[HSEsol] NbBi7Si8O28 (P1, No. 1): net moment = 0.05 μB/atom
[r2SCAN] ZrPbS3 (Pnma, No. 62): net moment = 0.00 μB/atom
[r2SCAN] AuCu15P16N32 (I-4, No. 82): net moment = 0.00 μB/atom
[r2SCAN] TiZrAs2 (P4/mmm, No. 123): net moment = 0.00 μB/atom
[r2SCAN] MnTiAs2 (P-3m1, No. 164): net moment = 1.05 μB/atom
[r2SCAN] MoScGe (P-62m, No. 189) (remark: the magnetic order is undecided): net moment = 0.26 μB/atom
[r2SCAN] PtSc4Te (P2_1/m, No. 11) (remark: the magnetic order is undecided): net moment = 0.06 μB/atom
[r2SCAN] Cu3KTe2 (C2/m, No. 12): net moment = 0.00 μB/atom
[r2SCAN] ZnNi6W (Cmmm, No. 65) (remark: the magnetic order is undecided): net moment = 0.09 μB/atom
[r2SCAN] GaV2O4 (I41/amd): net moment = 0.00 μB/atom
[r2SCAN] Ti2CrPd (Fm-3m): net moment = 0.00 μB/atom
[r2SCAN] OsRu2CeB2 (Cmmm, No. 65): net moment = 0.00 μB/atom
[r²SCAN+rVV10] FeMn3S6 (R-3, No. 148): net moment = 0.70 μB/atom
[r2SCAN] NiAgF3 (Cmcm, No. 63): net moment = 0.00 μB/atom
[HSE06] RuIn26N27 (F-43m, No. 216): net moment = 0.00 μB/atom
[r2SCAN] PdSbO4 (P21/c): net moment = 0.00 μB/atom